RbKPdBr4 (Pmmm), Cl substituting for Br, 1 in 16
functional: rev-vdW-DF2
remark: doubtful: it includes the strain energy of another functional's geometry
substitution energy: -0.22 eV

Al$_5$Ga$_3$As$_8$ (Pm), silicon at the aluminum position (site 2 of 5), 1 in 10
functional: PBEsol
substitution energy: 1.64 eV

Al$_4$Fe$_2$Sc (I4/mmm), zinc at the aluminum position, 1 in 16
functional: MACE-MPA-0 (machine-learned potential)
substitution energy: 0.28 eV

In$_3$La$_9$N$_2$ (P$\bar{3}$m1), sulfur at the nitrogen position, 1 in 4
functional: PBEsol
substitution energy: -0.11 eV

Pd$_8$Sc$_2$Te (P4/mmm), yttrium at the scandium position, 1 in 6
functional: HSE06
substitution energy: 0.00 eV

V$_2$Nb$_3$CN$_4$ (P3m1), tantalum at the niobium position (site 1 of 3), 1 in 12
functional: PBEsol
substitution energy: -0.04 eV

Ti2NbCo6Pt3 (Pm), Ni substituting for Pt (next to 8 Co, 2 Nb and 2 Ti), 1 in 6
functional: MACE-MPA-0 (machine-learned potential)
substitution energy: 0.71 eV

Hf$_4$S$_4$SeTe$_3$ (P3m1), lanthanum at the hafnium position (next to 3 S and 3 Se), 1 in 12
functional: rev-vdW-DF2
remark: doubtful: it includes the strain energy of another functional's geometry
substitution energy: -0.15 eV

Al$_3$Ru$_2$ (I4/mmm), silicon at the ruthenium position, 1 in 10
functional: PET-OMat-S (machine-learned potential)
substitution energy: 1.86 eV

arsenopyrite-type iridium pernitride, hafnium at the iridium position, 1 in 16
functional: r2SCAN
remark: doubtful
substitution energy: -2.67 eV

CuInTe2 (I-42d), Zr substituting for Cu, 1 in 8
functional: PET-OMat-S+D3(BJ) (machine-learned potential)
substitution energy: 0.83 eV

Cr3Al (Pm-3n), Pb substituting for Al, 1 in 8
functional: PBEsol
substitution energy: 2.87 eV

Sr2CrN3 (P-1), Ba substituting for Sr (site 1 of 2), 1 in 12
functional: PBEsol
substitution energy: 0.38 eV

AlCoGe (P4/nmm), tin at the germanium position, 1 in 8
functional: r2SCAN
substitution energy: 0.62 eV

Mg$_5$Si$_3$ (I4/mcm), lead at the magnesium position (5-fold site), 1 in 40
functional: PBEsol
substitution energy: 0.68 eV

W$_2$VSi$_6$ (I4/mmm), manganese at the vanadium position, 1 in 4
functional: SCAN+rVV10
remark: doubtful: it includes the strain energy of another functional's geometry
substitution energy: 0.57 eV